La$_{10}$Tc$_{2}$Br$_{15}$ [P$\bar{1}$] / r2SCAN+rVV10 / minimum La–Tc interatomic distance: 2.42 Å / minimum La–Br interatomic distance: 3.01 Å
Rb$_{4}$NaHg$_{3}$F$_{12}$ [Im$\bar{3}$m] / r²SCAN / minimum Hg–F interatomic distance: 2.18 Å / minimum Na–F interatomic distance: 2.29 Å / minimum Rb–F interatomic distance: 3.16 Å